Computed values

* WMoS3Te (space group Pm): HSE06+D3 calculated energy band gap 1.19 eV
* NiS6F2 (space group P-1): DFT-HSE06 calculated energy band gap 2.52 eV
* FePd8Cu2 (space group C2/m): HSE12s calculated energy band gap 0.00 eV
* La3SbO3 (space group C2/m): DFT-HSE06 calculated energy band gap 1.35 eV
* Ba5Ca(010) (space group Amm2), 8.5 Å film: r2SCAN+SOC calculated energy band gap 0.00 eV
* CsGaCl3 (space group P-1): DFT-PBEsol calculated energy band gap 3.72 eV
* Sn2CdPb2SeTe4 (space group Amm2): DFT-HSE06 calculated energy band gap 0.00 eV
* Pd8CuGe2 (space group Immm), (001) surface, 17.2 Å film: DFT-HSE06 calculated energy band gap 0.00 eV
* SrMg5In2(010) (space group Immm), 8.7 Å film: r2SCAN+D3(BJ) calculated energy band gap 0.00 eV
* MoZn3 (space group P63/mmc): DFT-PBEsol calculated energy band gap 0.00 eV
* Sc3CoCu2(010) (space group Cmmm), 20.2 Å film: DFT-r2SCAN calculated energy band gap 0.00 eV
* CsCaSbCl6 (space group P312): HSE12 calculated energy band gap 4.72 eV
* Ba2RuO2Se2(010) (space group C2/m), 10.0 Å film: DFT-HSE06 calculated energy band gap 0.71 eV
* PbCdBr2I2 (space group C2/m): HSE06+D3(BJ) calculated energy band gap 3.36 eV
* SrMgAg, (100) thin film, about 8 Å thick (on the ordered crystal's own axes), with Cu for the outermost Ag: DFT (LDA) calculated energy band gap 0.00 eV
* MgSc3In2, (10-10) thin film, about 9 Å thick ({211} on the underlying cubic axes): HSEsol calculated energy band gap 0.00 eV
* Hf3Zr2TiAg6 (space group Cmm2): DFT-HSE06 calculated energy band gap 0.00 eV
* Ta5VCr2 (space group I4/mmm): AM05 calculated energy band gap 0.00 eV
* In3Ga3S2Te4 (space group Cm): GW (G0W0@PBEsol) calculated energy band gap 1.54 eV
* 3R-tungsten disulphide (space group R3m): GFN1-xTB (tight binding) (remark: doubtful: it relaxed to a cell whose proportions differ from the given one's by over 8%) calculated energy band gap 1.83 eV; vs expt.: optical gap = 2.07 eV (3R)
* TaRuCoGa(110) (space group F-43m), 6.4 Å film: DFT-HSE06 calculated energy band gap 0.00 eV
* SrGe2Br6 (space group C2/m): DFT-HSE06 calculated energy band gap 3.30 eV
* BaPdCuGa (space group R3m): DFT-PBEsol calculated energy band gap 0.00 eV
* Ca2CdAsBi(100) (space group Cmc21), 6.7 Å film: DFT-r2SCAN calculated energy band gap 0.35 eV
* ordered InSe0.75S0.25, two-dimensional crystal: HISS+SOC calculated energy band gap 2.70 eV
* EuCdPb(11-20) (space group P63mc), 7.5 Å film: DFT-HSE06 calculated energy band gap 0.00 eV
* Sr2HfZrO6 (space group I4/m): RS-DDH calculated energy band gap 5.91 eV
* Cd3S2Te(100) (space group Imm2), 6.4 Å film: HISS+SOC calculated energy band gap 2.83 eV
* In2TaNbO8 (space group C2): MN12-SX calculated energy band gap 4.21 eV
* ZrSnS4(100) (space group P21), 6.2 Å film: HSE12 calculated energy band gap 2.80 eV
* MgYAuAg (space group F-43m): DFT-HSE06 calculated energy band gap 0.00 eV
* Mg2Sc2Ir4B(101) (space group I4/mmm), 18.7 Å film: DFT-r2SCAN calculated energy band gap 0.00 eV